DFT results

crystal  case  functional  nearest-neighbour C_ads–Rh_surf distance [angstrom]  nearest-neighbour O_ads–Rh_surf distance [angstrom]  longest C–C bond in the adsorbed species [angstrom]  maximum C-O bond length within the adsorbate [angstrom]
CH₂C(O)CHC(CH)O adsorbed on Rh(111) with a precoverage of 6.0 CO nm⁻²  periodic surface cell of 1.01 square nanometres  rev-vdW-DF2  2.04  2.05  1.51  1.31